DFT results

Within HSE03, a sulfur-for-chlorine substitution (SCl) (next to 2 Ti) in a sheet of ZnTiO2Cl2 (1/8 substitution) (remark: doubtful) is found to have an ionisation energy of 8.25 eV.